DFT results

| compound | space group | system | functional | density of states within about 0.4 eV of the Fermi level [states/eV per atom] |
|---|---|---|---|---|
| Co2Se3 | R-3c | (0001) face, 7.7 Å thick film | DFT (LDA) | 0.612 |
| AgGe2Hf | P4/nmm | Al atom occupying a Ge lattice site (next to 4 Ge and 4 Hf), 1 of 16 replaced | AM05 | 0.416 |